DFT results

| formula | system | functional | remark | result |
|---|---|---|---|---|
| amorphous InGaZnO₄ with an amorphous SiO₂ overlayer | O atom (bonded to 2 Ga at 1.81 to 1.82 Å with an angle of 112°; 1.8 Å from the defect's centre; 3.9 Å into the amorphous InGaZnO4 from the interface) at a Ga vacancy with added H (charge +1; spin moment 1 μB; 2.8 Å into the amorphous InGaZnO4 from the interface) in a stack | HSE06 ΔSCF | atoms' shifts narrowly missed their lab check; one small model of the interface; the mean of any spin-split line; includes a wider rearrangement of the stack | EB(O 1s, with defect) − EB(O 1s, same atom without defect) -1.15 eV |
| amorphous In-Ga-O with In:Ga = 1:5 | O atom (bonded to 2 In and 2 Ga; 3.37 Å from the defect) at an O vacancy holding one H (charge -1; as H on metal; the missing O was bonded to 3 Ga; nearest metals Ga at 1.6 Å, In at 1.8 Å, Ga at 2.1 Å, Ga at 3.1 Å and Ga at 3.4 Å) | HSE06 on r2SCAN geometries | such values missed their lab check; a learned potential made the glass; metals trap two of the electrons, and in HSE06 such forms are almost never as stable as charge +1 | C_Q(¹⁷O) 1.93 MHz |
| Ta₃₀Al₄₅C₂₅ (amorphous) | melt-quenched, atoms at rest | PBEsol + Kubo-Greenwood | the same calculation in r2SCAN missed its lab check on glasses; some light atoms bonded to each other; a learned potential made the glass | electrical resistivity in the T → 0 limit 179 μΩ cm |
| dissociation of adsorbed NHCHCHN into adsorbed NCHCHN and H on the Al/Ni-terminated NiAl(110) surface | - | harmonic transition-state theory on RPBE//rev-vdW-DF2 | - | log10 kf(200 °C) in s⁻¹ 1.9; log10 kf(300 °C) in s⁻¹ 3.8; log10 kf(400 °C) in s⁻¹ 5.1; log₁₀(k_−1/s⁻¹), reverse step, per site with θ = 1 for each reacting adsorbate, T = 300 °C 3.7 |